First-principles data

DD-PBE0 on HSE06 geometries run on α-Al2O3 (R-3c, rhombohedral), complex formed by Hf on the Al site and interstitial O (Hf_Al–O_i), charge 0, spin 1/2, about C1 symmetry, nucleus: Al with 6 O at 1.84 to 2.00 Å, 1.84 Å from the atom with the most spin (remark: this charge is never the stable one) finished: quadrupole coupling constant C_Q(²⁷Al) = 4.24 MHz, spin-up minus spin-down electron count in the atom's Voronoi cell = -0.009 electrons